Simulation summary

Ga2TeS2 (Cc), at a temperature of 600 K by r2SCAN+rVV10 -> phonon thermal conductivity 2.0 W/(m·K), kL (no isotope scattering) 2.0 W/(m·K), phonon thermal conductivity κph in grains of size 100 nm 1.3 W/(m·K), phononic thermal diffusivity 1.2 mm²/s, constant-volume volumetric heat capacity ρc_v 1.60 MJ/(m³ K), heat-capacity-weighted anharmonic linewidth-to-frequency ratio in percent 4.0
FeGa3 (P42/mnm), at 600 K by r2SCAN -> lattice thermal conductivity along the a axis 3.0 W/(m·K), b-axis lattice thermal conductivity 3.0 W/(m·K), κL along c 2.8 W/(m·K)
Ba2GaAsO (P21/m), at a temperature of 300 K by r2SCAN+rVV10 -> phonon thermal conductivity 1.6 W/(m·K), kL (no isotope scattering) 1.6 W/(m·K), phonon thermal conductivity κph in grains of size 100 nm 1.3 W/(m·K), phononic thermal diffusivity 1.1 mm²/s, constant-volume volumetric heat capacity ρc_v 1.45 MJ/(m³ K), heat-capacity-weighted anharmonic linewidth-to-frequency ratio in percent 2.7
Sr3Pd2O6 (C2/c), at 600 K by r2SCAN -> phonon thermal conductivity 2.6 W/(m·K), kL (no isotope scattering) 2.6 W/(m·K), phonon thermal conductivity κph in grains of size 100 nm 2.2 W/(m·K), phononic thermal diffusivity 0.94 mm²/s, constant-volume volumetric heat capacity ρc_v 2.78 MJ/(m³ K), heat-capacity-weighted anharmonic linewidth-to-frequency ratio in percent 3.3
AgZn2GaSe4 (I-42m), at a temperature of 300 K by r2SCAN -> lattice thermal conductivity along the a axis 3.2 W/(m·K), b-axis lattice thermal conductivity 3.2 W/(m·K), κL along c 3.1 W/(m·K)
Y2SnTe4 (C2/m), at 300 K by r2SCAN+rVV10 -> phonon thermal conductivity 1.2 W/(m·K), kL (no isotope scattering) 1.2 W/(m·K), phonon thermal conductivity κph in grains of size 100 nm 0.89 W/(m·K), phononic thermal diffusivity 1.0 mm²/s, constant-volume volumetric heat capacity ρc_v 1.15 MJ/(m³ K), heat-capacity-weighted anharmonic linewidth-to-frequency ratio in percent 3.1
Tb3FeAlS7 (P63), at a temperature of 300 K by r2SCAN -> phonon thermal conductivity 0.70 W/(m·K), kL (no isotope scattering) 0.70 W/(m·K), phonon thermal conductivity κph in grains of size 100 nm 0.61 W/(m·K), phononic thermal diffusivity 0.38 mm²/s, constant-volume volumetric heat capacity ρc_v 1.83 MJ/(m³ K), heat-capacity-weighted anharmonic linewidth-to-frequency ratio in percent 7.2
SmVO4 (I41/a), at a temperature of 600 K by r2SCAN -> lattice thermal conductivity along the a axis 3.8 W/(m·K), b-axis lattice thermal conductivity 3.8 W/(m·K), κL along c 3.1 W/(m·K)
half-Heusler ZrPtSn, at a temperature of 300 K by r2SCAN -> phonon thermal conductivity 17 W/(m·K), kL (no isotope scattering) 17 W/(m·K), phonon thermal conductivity κph in grains of size 100 nm 9.4 W/(m·K), phononic thermal diffusivity 9.0 mm²/s, constant-volume volumetric heat capacity ρc_v 1.83 MJ/(m³ K), heat-capacity-weighted anharmonic linewidth-to-frequency ratio in percent 0.35
MgZn2F6 (P42/mnm), at a temperature of 300 K by r2SCAN -> lattice thermal conductivity along the a axis 7.0 W/(m·K), b-axis lattice thermal conductivity 7.0 W/(m·K), κL along c 8.2 W/(m·K)
Y4N2SeS2 (C2/m), at a temperature of 300 K by r2SCAN -> phonon thermal conductivity 7.3 W/(m·K), kL (no isotope scattering) 7.4 W/(m·K), phonon thermal conductivity κph in grains of size 100 nm 4.6 W/(m·K), phononic thermal diffusivity 4.4 mm²/s, constant-volume volumetric heat capacity ρc_v 1.65 MJ/(m³ K), heat-capacity-weighted anharmonic linewidth-to-frequency ratio in percent 1.1
Sr2ZnP2 (Ibam), at 300 K by r2SCAN+rVV10 -> phonon thermal conductivity 2.9 W/(m·K), kL (no isotope scattering) 2.9 W/(m·K), phonon thermal conductivity κph in grains of size 100 nm 1.9 W/(m·K), phononic thermal diffusivity 1.8 mm²/s, constant-volume volumetric heat capacity ρc_v 1.58 MJ/(m³ K), heat-capacity-weighted anharmonic linewidth-to-frequency ratio in percent 2.4